According to a learned potential, which relaxed it where DFT didn't, KAgAl$_2$O$_4$ [R$\bar{3}$, #148] has a relaxed volume (MLIP only) of 13.67 A^3/atom, a formation energy of the structure optimised solely with a machine-learnt potential of -2.495 eV/atom and a ML-predicted energy above hull at the ML-relaxed geometry of 104 meV/atom. At the a learned potential, which relaxed it where DFT didn't level, Y$_2$Mn$_5$O$_8$ [I4/mmm, #139] shows a relaxed volume (MLIP only) of 12.24 A^3/atom, a formation energy of the structure optimised solely with a machine-learnt potential of -2.563 eV/atom and a ML-predicted energy above hull at the ML-relaxed geometry of 127 meV/atom. At the a learned potential, which relaxed it where DFT didn't level, W$_3$Ni$_3$B$_2$P [P$\bar{6}$2m, #189] shows a relaxed volume (MLIP only) of 10.91 A^3/atom, a formation energy of the structure optimised solely with a machine-learnt potential of -0.301 eV/atom and a ML-predicted energy above hull at the ML-relaxed geometry of 108 meV/atom. According to a learned potential, which relaxed it where DFT didn't, K2LaCuSb2 [Ibam] has a relaxed volume (MLIP only) of 34.02 A^3/atom, a formation energy of the structure optimised solely with a machine-learnt potential of -0.532 eV/atom and a ML-predicted energy above hull at the ML-relaxed geometry of 223 meV/atom. At the a learned potential, which relaxed it where DFT didn't level, K$_2$CaSn$_4$ [Cm, #8] shows a relaxed volume (MLIP only) of 32.89 A^3/atom, a formation energy of the structure optimised solely with a machine-learnt potential of -0.345 eV/atom and a ML-predicted energy above hull at the ML-relaxed geometry of 77 meV/atom. At the the learned potential PET-MAD, at its own relaxed structure and not DFT's level, KAgP$_2$ [C2/m, #12] shows a relaxed volume (MLIP only) of 25.73 A^3/atom, a formation energy of the structure optimised solely with a machine-learnt potential of -0.221 eV/atom and a ML-predicted energy above hull at the ML-relaxed geometry of 178 meV/atom. According to the learned potential PET-MAD, at its own relaxed structure and not DFT's, Pa$_4$Sb$_3$ [I$\bar{4}$3d, #220] has a relaxed volume (MLIP only) of 27.18 A^3/atom, a formation energy of the structure optimised solely with a machine-learnt potential of -0.670 eV/atom and a ML-predicted energy above hull at the ML-relaxed geometry of 51 meV/atom. At the the learned potential PET-MAD, at its own relaxed structure and not DFT's level, TiTc$_4$Si$_3$ [I4/mmm, #139] shows a relaxed volume (MLIP only) of 13.15 A^3/atom, a formation energy of the structure optimised solely with a machine-learnt potential of -0.532 eV/atom and a ML-predicted energy above hull at the ML-relaxed geometry of 93 meV/atom. At the a learned potential, which relaxed it where DFT didn't level, Sr2CoO4 [C2/m] shows a relaxed volume (MLIP only) of 14.68 A^3/atom, a formation energy of the structure optimised solely with a machine-learnt potential of -2.281 eV/atom and a ML-predicted energy above hull at the ML-relaxed geometry of 62 meV/atom. According to the learned potential PET-OMATPES, at its own relaxed structure and not DFT's, LiCrVO6 [I-4] has a relaxed volume (MLIP only) of 21.68 A^3/atom, a formation energy of the structure optimised solely with a machine-learnt potential of -2.072 eV/atom and a ML-predicted energy above hull at the ML-relaxed geometry of 76 meV/atom. At the a learned potential, which relaxed it where DFT didn't level, Rb$_2$OsTaO$_6$ [R$\bar{3}$m, #166] shows a relaxed volume (MLIP only) of 14.05 A^3/atom, a formation energy of the structure optimised solely with a machine-learnt potential of -2.045 eV/atom and a ML-predicted energy above hull at the ML-relaxed geometry of 46 meV/atom. According to a learned potential, which relaxed it where DFT didn't, TiNbO3 [P3m1] has a relaxed volume (MLIP only) of 11.29 A^3/atom, a formation energy of the structure optimised solely with a machine-learnt potential of -2.554 eV/atom and a ML-predicted energy above hull at the ML-relaxed geometry of 327 meV/atom. According to a learned potential, which relaxed it where DFT didn't, LiEuO$_2$ [P2$_1$/c, #14] has a relaxed volume (MLIP only) of 13.62 A^3/atom, a formation energy of the structure optimised solely with a machine-learnt potential of -2.928 eV/atom and a ML-predicted energy above hull at the ML-relaxed geometry of 33 meV/atom. At the the learned potential PET-OMATPES, at its own relaxed structure and not DFT's level, EuO$_3$H$_4$Cl [Pmn2$_1$, #31] shows a relaxed volume (MLIP only) of 10.62 A^3/atom, a formation energy of the structure optimised solely with a machine-learnt potential of -1.672 eV/atom and a ML-predicted energy above hull at the ML-relaxed geometry of 15 meV/atom. According to a learned potential, which relaxed it where DFT didn't, NaTlHgTe$_2$ [I$\bar{4}$m2, #119] has a relaxed volume (MLIP only) of 30.41 A^3/atom, a formation energy of the structure optimised solely with a machine-learnt potential of -0.417 eV/atom and a ML-predicted energy above hull at the ML-relaxed geometry of 75 meV/atom. According to the learned potential PET-MAD, at its own relaxed structure and not DFT's, Rh$_4$Pd$_2$Hg$_7$Pb$_5$ [Cm, #8] has a relaxed volume (MLIP only) of 21.91 A^3/atom, a formation energy of the structure optimised solely with a machine-learnt potential of -0.099 eV/atom and a ML-predicted energy above hull at the ML-relaxed geometry of 46 meV/atom.